{"formula": "Ba2IrNbO6", "sg": "Fm-3m", "xc": "r2SCAN", "G-modulus [GPa]": 92.8, "E [GPa]": 239, "transverse contraction ratio": 0.29, "mass density [g/cm³]": 8.16, "bulk modulus −V(∂P/∂V) [GPa]": 186, "universal anisotropy": 0.24}
{"formula": "Co2Rh3", "sg": "C2/m", "xc": "r2SCAN", "G-modulus [GPa]": 93.9, "E [GPa]": 247, "transverse contraction ratio": 0.31, "mass density [g/cm³]": 11, "bulk modulus −V(∂P/∂V) [GPa]": 218, "universal anisotropy": 1.9}
{"formula": "SmGa2", "sg": "P6/mmm", "xc": "r2SCAN", "G-modulus [GPa]": 63.6, "E [GPa]": 151, "transverse contraction ratio": 0.19, "mass density [g/cm³]": 7.39, "bulk modulus −V(∂P/∂V) [GPa]": 78.0, "universal anisotropy": 0.15}
{"formula": "Sn3Sb2Se6", "sg": "P-3", "xc": "r2SCAN+rVV10", "G-modulus [GPa]": 12.1, "E [GPa]": 32.3, "transverse contraction ratio": 0.34, "mass density [g/cm³]": 5.56, "bulk modulus −V(∂P/∂V) [GPa]": 33.4, "universal anisotropy": 1.9}
{"formula": "ScMg3Zn8", "sg": "P3m1", "xc": "r2SCAN", "G-modulus [GPa]": 47.8, "E [GPa]": 120, "transverse contraction ratio": 0.25, "mass density [g/cm³]": 5.50, "bulk modulus −V(∂P/∂V) [GPa]": 79.8, "universal anisotropy": 0.12}
{"formula": "TlEuPS4", "sg": "Pnma", "xc": "r2SCAN+rVV10", "G-modulus [GPa]": 12.0, "E [GPa]": 31.7, "transverse contraction ratio": 0.32, "mass density [g/cm³]": 5.00, "bulk modulus −V(∂P/∂V) [GPa]": 28.2, "universal anisotropy": 3.4}
{"formula": "RuSeS", "sg": "Fdd2", "xc": "r2SCAN", "G-modulus [GPa]": 99.8, "E [GPa]": 245, "transverse contraction ratio": 0.23, "mass density [g/cm³]": 6.94, "bulk modulus −V(∂P/∂V) [GPa]": 150, "universal anisotropy": 0.49}
{"formula": "YScOSe2", "sg": "P4/nmm", "xc": "r2SCAN", "G-modulus [GPa]": 35.2, "E [GPa]": 91.8, "transverse contraction ratio": 0.31, "mass density [g/cm³]": 4.94, "bulk modulus −V(∂P/∂V) [GPa]": 77.9, "universal anisotropy": 1.6}